Calculated properties

[r²SCAN] RhPt2Zn6 in #12: g(EF) = 0.23 per eV per atom
[r²SCAN] BaNi2Al9 in P6/mmm: g(EF) = 0.32 per eV per atom